According to DFT-r2SCAN, the Os-Ga compound OsGa2 (Fddd, #70) has a volume per atom of 14 Å3/atom. According to OFR2, the Ca-Cr-Rh compound CaCrRh2 (P4/mmm, #123) (at a pressure of 9 GPa) has a volume per atom of 15 Å3/atom. According to MACE-MPA-0 (machine-learned potential), rutile tin dioxide has a ΔE relative to Pbcn of -15.34 meV atom⁻¹. At the DFT-PBEsol level, tin lead cadmium telluride (Sn2PbCdTe4) (Cmmm, #65) shows a volume per atom of 30 Å3/atom. At the optB88-vdW level, ZnPb4S2Se3 (R-3m, #166) shows a volume per atom of 27 Å3/atom. At the TM level, the Zr-Ir-Zn compound Zr2Ir2Zn (P4/mbm, #127) shows a DOS near EF (about ±0.2 eV) of 0.823 states/eV per atom. At the vdW-DF-cx level, SnTa2S4Se2 (P3m1, #156) ((0001) biaxial strain, ε∥ = +2.4%, ε⊥ = 0) shows a DOS near EF (about ±0.2 eV) of 0.726 states/eV per atom. According to HSE12s, Zr3VS7Se (P3m1, #156) has a magnetic moment per atom of 0.1 μB/atom.